Simulation summary

[G0W0 with the Bethe-Salpeter equation (from r2SCAN)] monazite-type anhydrous calcium sulfate (remark: estimated for the indirect exciton, with the direct one at 9.05 eV): calculated optical bandgap at the G0W0/BSE level = 8.94 eV
[G0W0 with the Bethe-Salpeter equation (from r2SCAN)] RbSiH3 [P21/m] (remark: estimated for the indirect exciton, with the direct one at 3.63 eV): calculated optical bandgap at the G0W0/BSE level = 3.35 eV